{"formula": "bond scission of adsorbed CH3CCH that gives CH3CC* and H* on ruthenium (10-11)", "xc": "r2SCAN+rVV10//rev-vdW-DF2", "remark": "not checked against measurements", "reaction energy (each species adsorbed separately) [eV]": -0.44}
{"formula": "the reaction H2O* → OH* + H* on Mo(110) precovered with 6.2 Br per nm²", "case": "1.12 nm² cell", "xc": "rev-vdW-DF2", "remark": "not checked against measurements", "reaction energy (each species adsorbed separately) [eV]": -1.14}